Calculated properties

When monoclinic NpAc₂Rb₂S₆ (C2/m, monoclinic) is calculated with r2SCAN+rVV10 shifted to the HSE06 gap, the direct absorption onset at α = 1 μm⁻¹ is 2.91 eV, the theoretical onset–gap separation (E_onset − E_gap) is 0.09 eV, the direct absorption onset at α = 10 μm⁻¹ is 4.02 eV, the absorption coefficient at 589 nm from direct transitions is 0.00 per μm and the η_max of an ideal 0.5 μm thick solar cell (direct transitions only) is 3.8 %.